{"compound": "zincblende gallium(III) arsenide", "system": "Ga antisite on the As site (Ga_As), energetically preferred configuration in each charge state", "method": "hybrid DFT (HSE06)", "defect relaxation volume in charge state -1 at E_F = E_VBM [Å3]": 5.6, "Ω_rel for q = -1 with E_F at the conduction-band minimum [Å3]": -13.2, "strain derivative of the defect formation energy, dE_f/dε, for biaxial tension in the (001) plane, q = -1, E_F at the VBM [meV/%]": -29, "strain sensitivity of the defect formation energy under [110] uniaxial tensile stress, signed minimum over orientations (q = -1, Fermi level at VBM) [meV/%]": -34, "formation energy change per unit tensile strain under [110] uniaxial stress, highest value over orientations, q = -1, E_F at the valence band maximum [meV/%]": 6}
{"compound": "clean tantalum (110) surface", "system": "ordered monolayer of the thiol C18H38S (R-SH → RS* + ½ H2, R = octadecyl)", "method": "r2SCAN+rVV10 on rev-vdW-DF2 geometries", "remark": "this kind of calculation missed its lab check", "grafting density σ with minimum energy per molecule (σ = 3.72, 4.35 or 5.21) [molecules/nm²]": 3.72}
{"compound": "amorphous phase of In-Ga-Zn-O with 2:1:1 cation stoichiometry", "system": "O atom (bonded to 2 In and 1 Zn; 3.06 Å from the defect) at an O vacancy with one H 3.4 Å away (charge -1; as H on metal; the missing O was bonded to 3 In and 1 Zn; the metals nearest to the vacant site are Ga at 1.6 Å, In at 1.7 Å, In at 2.4 Å, Zn at 3.0 Å and In at 3.6 Å)", "method": "HSE06 on r2SCAN geometries", "remark": "such values missed their lab check; a learned potential made the glass; metals trap two of the electrons, and in HSE06 such forms are almost never as stable as charge +1", "C_Q(¹⁷O) [MHz]": 4.43}
{"compound": "gaseous YCp2(SH)", "system": "name: bis(cyclopentadienyl)(sulfanyl)yttrium", "method": "binary-encounter-Bethe (BEB) theory on Hartree-Fock orbitals with an ωB97M-V threshold", "remark": "not checked against measurements", "70 eV total electron ionisation (EI) cross-section [Å²]": 29.5, "100 eV total electron ionisation (EI) cross-section [Å²]": 28.4, "200 eV total electron ionisation (EI) cross-section [Å²]": 22.2, "500 eV total electron ionisation (EI) cross-section [Å²]": 12.9, "1000 eV total electron ionisation (EI) cross-section [Å²]": 7.77}
{"compound": "intermediate of the gas-phase ligand exchange Co(EtCp)2 + AlH3 → CoH(EtCp) + AlH2(EtCp)", "system": "doublet, old and new bonds both present", "method": "ωB97X-D3(BJ)", "Al-C bond distance (bond that forms during the reaction) [Å]": 2.11, "MBO(Al–C) for the bond formed during the reaction": 0.81}
{"compound": "adsorbate-free (100) surface of Si0.5Ge0.5 with p(2×2)-ordered tilted dimers", "system": "surface Ge atom (bonded to Si and 2 Ge, and to O of the adsorbate; 3.3 Å below the adsorbate-free surface's top heavy atom) beside reacted O2 (split into O (on Si) and O (on Ge and Si)), adsorbed at an areal density of 0.82/nm²", "method": "r2SCAN+rVV10", "remark": "one random arrangement of the alloy; other products may be lower", "internuclear distance of the germanium-silicon bond [Å]": 2.37, "d_min(Ge–Ge) [Å]": 2.45, "Ge-Ge bond length (max) [Å]": 2.47, "Ge(surface)-O(adsorbate) bond distance [Å]": 1.91}
{"compound": "CoAl(001)/PbTiO3(001)/CoAl(001) capacitor (P4mm film, Co-terminated electrodes) under short-circuit boundary conditions", "system": "16 cation planes thick, ending in TiO2 below and PbO above, CsCl-type CoAl strained to fit the film, abrupt single-domain model, polarized toward the top interface", "method": "r2SCAN+rVV10", "remark": "not checked against measurements; carriers spilled into the film in r2SCAN+rVV10, so barriers and fields reflect a pinned band edge, not the interface", "P_z(E = 0) of the mid-film structure [μC/cm²]": 73.8, "electric displacement D at the film center [μC/cm²]": 71.7}
{"compound": "monoclinic ZrO2", "space_group": "P21/c", "system": "C on O's site next to Ti on Zr's site, charge -2, on the O site with 4 Zr at 2.15 to 2.27 Å, atom: Ti with 1 C at 1.90 Å and 6 O at 1.98 to 2.56 Å, part of the defect", "method": "r2SCAN ΔSCF", "remark": "such values missed their lab check, which had only other elements", "Ti 2p core-level binding energy shift relative to substitutional Ti on the Zr site in charge state 0 [eV]": -2.12, "Ti 2p initial-state CLS vs. Ti_Zr (q = 0) [eV]": -1.87, "core-hole screening contribution to the Ti 2p binding-energy shift with respect to substitutional Ti_Zr with charge 0 [eV]": -0.25}
{"compound": "amorphous phase of In-Ga-Zn-O with 1:3:2 cation stoichiometry", "system": "O atom (of a hydroxyl; neighbours In at 2.09 Å (which has 5 O), In at 2.16 Å (6 O); H at 0.986 Å; 0.99 Å from the defect) at interstitial H (charge +1; as a hydroxyl; nearest metals Ga at 2.4 Å, In at 2.5 Å, In at 2.5 Å, Zn at 2.7 Å and Ga at 2.9 Å)", "method": "r2SCAN ΔSCF", "remark": "a learned potential made the glass; without the cell's charged background, about 0.2 eV higher per unit of positive charge", "O 1s BE shift vs. mean O BE of the defect-free film [eV]": 1.15}
{"compound": "wz-AlN with a cation-site Fe concentration of 25%", "system": "zero pressure, one Al36Fe12N48 SQS, single-domain state", "method": "r2SCAN+rVV10", "remark": "this method missed its lab check; the gap is narrow, which makes responses unsure; an electronic state is unsure", "piezoelectric charge constant d33 [pm/V]": 5.8, "piezoelectric charge constant d31 [pm/V]": -2.5, "piezoelectric charge constant d15 [pm/V]": -2.4, "piezoelectric strain coefficient d33,f of a laterally clamped film, along c [pm/V]": 4.03}
{"compound": "bare W(110)", "system": "band of the symmetric W-F stretch of F bonded to two W (mixed with the W-F stretch of F bonded to Mo and W; one mode per cell) at the reacting site after the step MoF6 → MoF5* + F*, 1.1 nm² cell", "method": "r2SCAN+rVV10", "remark": "the product may have lower forms", "bond length averaged over the stretching bonds [Å]": 2.109, "Cartesian spring constant between the bonded atoms along the internuclear axis [eV/Å²]": 7.1, "fraction of the band's vibrational character from the assigned motion [%]": 72}
{"compound": "hydroxyl-covered anatase TiO2(001) with a terminal OH density of 4.7 × 10¹⁴ cm⁻²", "system": "O atom (in ClHOTi; bonded to H and Ti; accepting an H bond from O, donating an H bond to O) of the adsorbed product of the step (O)2TiCl2* + H2O → (O)2TiCl(OH)* + HCl (earlier: TiCl4 binds at O-H and loses Cl as HCl, then the grafted group loses Cl as HCl to another O-H), adsorbed at an areal density of 0.78/nm²", "method": "HSE06 ΔSCF on r2SCAN+rVV10 geometries", "remark": "not checked against measurements; the real surface's full reconstruction is left out; the product may have lower forms", "O 1s CLS relative to O coordinated to 2 H in an isolated H2O molecule [eV]": -3.02}
{"compound": "TS3 for H2O-mediated Si-Ge bond rupture in Si(OH)3-Ge(SiH3)3, a cluster representing SiGe, in aqueous solution", "system": "3 further explicit waters, in pure water, associative path; at this point: H transfer", "method": "B3LYP-D4/C-PCM", "d(Si–Ge) for the bond to the leaving group [Å]": 4.759, "abs(ν_imag) [1/cm]": 1154}
{"compound": "amorphous Ga-Zn-O with Ga:Zn = 1:1", "system": "Ga atom (bonded to 4 O; 3.17 Å from the defect) at interstitial H (charge +1; as a hydroxyl; nearest metals Ga at 2.4 Å, Zn at 2.6 Å, Zn at 2.9 Å, Ga at 3.2 Å and Zn at 3.2 Å)", "method": "DFT (r2SCAN)", "remark": "not checked against measurements; a learned potential made the glass; includes a lasting rearrangement of the glass; without the cell's charged background, about 0.2 eV higher per unit of positive charge; with the core hole its sign may differ", "initial-state contribution to the Ga 1s binding energy shift from the average over Ga atoms in the defect-free film [eV]": 0.18, "initial-state ΔBE(Ga 1s) vs. the same atom without the defect [eV]": -0.27}
{"compound": "Ni(tmeda)Cl2 adsorbed on Al/Ni-terminated NiAl(110) precovered with 3.0 CH3CH(CH2)CH3 per nm²", "system": "1.64 nm² cell, tmeda: tetramethylethylenediamine", "method": "rev-vdW-DF2", "net adsorbate charge (Bader partitioning of the electron density) [e]": -0.60, "adsorption-induced work function shift Δφ [eV]": -1.18, "top harmonic vibrational frequency of the adsorbed species [1/cm]": 3067}
{"compound": "hydroxylated bixbyite Y2O3(111), with 3.1 bridging OH per nm²", "system": "Ti atom (in C6H18N3Ti; bonded to 3 N, and to O of the surface) of the adsorbed product of the step O-H* + Ti(NMe2)4 → O-Ti(NMe2)3* + HNMe2, coverage 0.52 per nm²", "method": "PBEsol ΔSCF on r2SCAN+rVV10 geometries", "remark": "not checked against measurements; the product may have lower forms; less sure, as electrons probably drifted into a level that the hole pulls down; less sure for a transition metal in a compound", "core-level Ti 2p3/2 binding-energy shift (relative to Ti bonded to 4 N in gaseous Ti(NMe2)4) [eV]": -0.33}
{"compound": "bilayer of GaSe-type Ga2SSe (Se-Ga-Ga-S from the bottom) on SnS2 in AbC BccB stacking", "system": "stacking notation starts at the bottom, capitals mark anions, common in-plane lattice imposed on the layers", "method": "rev-vdW-DF2", "remark": "not checked against measurements", "Δφ (electrostatic potential in vacuum, above minus below) [mV]": -132.2, "interlayer shear phonon frequency with the layers treated as rigid [1/cm]": 16.3, "layer-breathing mode (LBM) frequency for rigid layers [1/cm]": 30.6}
{"compound": "bare In0.5Ga0.5As(110)", "system": "O atom (bonded to C) of intact adsorbed CO, coverage 0.69 per nm²", "method": "r2SCAN+rVV10", "remark": "the alloy is an ordered stand-in", "internuclear distance of the oxygen-carbon bond [Å]": 1.13, "perpendicular height above the outermost heavy atom of the adsorbate-free substrate [Å]": 2.2}
{"compound": "GaP(110) at zero adsorbate coverage", "system": "etch step *PH + HF(g) → F (on 1 Ga) + *PH-H (HF splitting its H-F bond; once the site has reacted with 1 HF), A = 1.25 nm² per surface cell", "method": "ωB97M-V//r2SCAN+rVV10", "remark": "not checked against measurements", "E_ads before reaction (negative = bound) [eV]": -1.00, "reaction energy from the separated reactants to the product [eV]": 0.03}
{"compound": "alpha-aluminium oxide", "system": "Ga atom occupying an Al lattice site paired with an Y atom occupying an Al lattice site (Ga_Al–Y_Al), energetically preferred configuration in each charge state", "method": "DFT (r2SCAN)", "remark": "the supercell may bias an open shell's anisotropy; not checked against measurements", "strain derivative of the defect formation energy, dE_f/dε, for biaxial tension in the (001) plane, q = +1, E_F at the VBM [meV/%]": -433, "strain sensitivity of the defect formation energy under [100] uniaxial tensile stress, signed minimum over orientations (q = +1, Fermi level at VBM) [meV/%]": -175, "formation energy change per unit tensile strain under [100] uniaxial stress, highest value over orientations, q = +1, E_F at the valence band maximum [meV/%]": -133}
{"compound": "scission of the Ge–O linkage in Ge(GeH3)(OH)2–OGeH3 (cluster representing the native oxide on Ge) by the OH⁻ anion in water", "system": "explicit solvation by 3 further H2O, 1 mol dm⁻³ etchant, by an associative mechanism", "method": "ωB97M-V/C-PCM//B3LYP-D4", "remark": "this method missed its lab check", "ΔG‡(25 °C, largest rise from reactants or any earlier minimum) [kJ mol⁻¹]": 18.0, "log10 of the Eyring rate constant per bond (s⁻¹) at 25 °C and 1 M etchant": 9.6}
{"compound": "amorphous Ga-Zn-O with Ga:Zn = 1:2", "system": "O atom (bonded to 2 Ga and 1 Zn; 3.86 Å from the defect) at interstitial H (charge -1; as H on metal; nearest metals Zn at 1.6 Å, Zn at 1.7 Å, Ga at 2.7 Å, Zn at 3.0 Å and Ga at 3.5 Å)", "method": "HSE06 on r2SCAN geometries", "remark": "such values missed their lab check; a learned potential made the glass; usually not the lowest form at this charge; includes a lasting rearrangement of the glass", "C_Q(¹⁷O) [MHz]": 4.56}
{"compound": "perovskite LaLuO3", "system": "(110) film at -2% biaxial strain, space group Pnma, pseudocubic axes a ≤ b, single domain at 0 K and fixed strain", "method": "DFT (PBEsol)", "remark": "not checked against measurements", "ΔD/(ε_0 ΔE) normal to the film between E = ±1 MV/cm": 26.4, "through-thickness polarization induced by a 1 MV/cm field [μC/cm²]": 2.25, "out-of-plane energy storage density at 1 MV/cm [J/cm³]": 1.13}
{"compound": "O monovacancy near the interface of SnO(001) capped with amorphous Al2O3", "system": "2.7 Å into the SnO from interface 1, total charge 0, reaction: the O vacancy + H2 → 2 H on its cations", "method": "r2SCAN+rVV10", "remark": "one path at one site in one model; not checked against measurements", "energy barrier from the initial state to the transition state [eV]": 1.06, "reverse barrier [eV]": 0.93, "energy change of the reaction (products minus reactants) [eV]": 0.14}
{"compound": "reaction of F⁻(aq) with the low-k SiOCH model cluster Si(OH)3-CH3 that breaks the Si–C bond", "system": "explicit solvation by 6 further H2O, 1 mol dm⁻³ etchant, by an associative mechanism", "method": "PBE0-D3(BJ)/SMD//B3LYP-D4", "remark": "this method missed its lab check", "free energy of the pre-reaction complex with respect to the isolated reactants at 25 °C [kJ mol⁻¹]": 2.7, "ΔG_TS1 relative to the sum of the isolated reactants (Si–F bond making, T = 25 °C) [kJ mol⁻¹]": 54.5, "relative Gibbs energy of the intermediate adduct (25 °C, separated reactants taken as zero) [kJ mol⁻¹]": 47.4, "ΔG‡(TS2) with respect to the separated reactants for Si–C scission with H transfer at 25 °C [kJ mol⁻¹]": 149.6, "ΔG(separated reactants → product complex) at 25 °C [kJ mol⁻¹]": -74.9}
{"compound": "water-induced rupture of the Ge–Ge bond in the model germanium cluster Ge(GeH3)3-GeH3 with the aid of NH3 in aqueous medium", "system": "adduct-free direct pathway, 1 M etchant, 3 added explicit waters", "method": "ωB97M-V/SMD//B3LYP-D4", "remark": "this method missed its lab check; ωB97M-V's barriers for Ge and SiGe are far above those from measured etch rates", "ΔG‡(25 °C, largest rise from reactants or any earlier minimum) [kJ mol⁻¹]": 152.9, "log10 of the Eyring rate constant per bond (s⁻¹) at 25 °C and 1 M etchant": -14.0, "log_10 of the second-order transition-state theory rate constant per bond in M⁻¹ s⁻¹ (25 °C, dilute limit)": -14.0}
{"compound": "gas-phase protolysis NbH3Cp2 + CH3OH → NbH3(CH3O)Cp + CpH", "method": "transition-state theory with Eckart tunneling on PBE0-D3(BJ)//ωB97X-D3(BJ)", "remark": "the same calculation in ωB97M-V missed its lab check on rates", "log10(k_∞/cm³ molecule⁻¹ s⁻¹) at 100 °C": -33.6, "log10(k_∞/cm³ molecule⁻¹ s⁻¹) at 200 °C": -29.4, "log10(k_∞/cm³ molecule⁻¹ s⁻¹) at 300 °C": -26.7, "log10(k_∞/cm³ molecule⁻¹ s⁻¹) at 400 °C": -24.7}
{"compound": "single Bi adatom on clean TiC(100)", "method": "transition-state theory on r2SCAN+rVV10", "remark": "this method missed its lab check on barriers", "rate constant k_hop(25 °C) per path, easiest direction [s⁻¹]": 4.6e+08, "rate constant k_hop(100 °C) per path, easiest direction [s⁻¹]": 2.5e+09, "rate constant k_hop(250 °C) per path, easiest direction [s⁻¹]": 1.7e+10, "rate constant k_hop(400 °C) per path, easiest direction [s⁻¹]": 5.1e+10}
{"compound": "alpha-quartz silicon dioxide", "space_group": "P3_221, #154", "system": "F atom occupying an O lattice site paired with a Hf atom occupying a Si lattice site (F_O–Hf_Si), charge 0, spin 1/2, about C1 symmetry, nucleus: O with 1 Si at 1.60 Å and 1 Hf at 1.92 Å, 3.55 Å from the atom with the most spin", "method": "hybrid DFT (HSE06)", "remark": "this charge is never the stable one", "¹⁷O A-tensor eigenvalue of smallest magnitude [MHz]": -7.49, "oxygen-17 hyperfine interaction tensor eigenvalue with the middle absolute value [MHz]": -8.19, "¹⁷O principal hyperfine coupling constant (largest in magnitude) [MHz]": -12.4, "core-polarization contribution to the ¹⁷O isotropic hyperfine coupling constant [MHz]": 0.90}
{"compound": "zincblende gallium antimonide", "system": "K interstitial (K_i)", "method": "r2SCAN+rVV10 with HSE06 band edges + a hydrogenic model with r2SCAN's band mass", "remark": "an unsure finite-size correction; a lower state may be missing; spin-orbit coupling matters here, and is left out", "charge-state transition level (+/0) referenced to the VBM [eV]": 0.88, "charge-state transition level (+/0) under the CBM [eV]": 0.00}
{"compound": "thermal ALD of RhAl on Al/Rh-terminated RhAl(110) from Rh(Me-amd)(CO)2, then AlH(CH3)2", "system": "doses: 10 Pa for 2 s then 100 Pa for 10 s, with 5 s purges, Me-amd: N,N'-dimethylacetamidinate", "method": "a mean-field microkinetic model on r2SCAN+rVV10//rev-vdW-DF2 (worse than guessing on published processes)", "remark": "this model missed its lab check; growth from the precursor alone may be false; the precursor already loosens a ligand as it lands; the model has no sink for the precursor's carbon, so any that stays limits growth; unlimited, CVD-like growth from an endless supply of gas, off the film's composition, with solid Al2O3 favoured", "net per-cycle Al growth at 100 °C [atoms/nm²]": 0.00, "net per-cycle Rh growth at 100 °C [atoms/nm²]": 0.84, "net per-cycle Al growth at 200 °C [atoms/nm²]": 0.0091, "net per-cycle Rh growth at 200 °C [atoms/nm²]": 360}
{"compound": "Ca-doped monoclinic HfO2 (P21/c) with Ca on 6.25% of cation sites and charge-compensating vacancies on 3.12% of O sites", "system": "film constrained in plane to the (001) net of the polar phase, biaxially strained by -2%, own lowest-energy orientation, alloy modeled by one Hf30Ca2O62 SQS", "method": "DFT (LDA)", "remark": "not checked against measurements", "energy relative to the polar orthorhombic Pca2_1 film [meV per formula unit]": -14.3}